{"compound": "zinc-blende InAs", "space_group": "F-43m", "system": "P on In's site, charge +2", "method": "DFT-r2SCAN", "remark": "the host's gap nearly or wholly closes in this functional", "force constant k of the P–As stretch (4 nearest As atoms) [eV/Å²]": 4.0}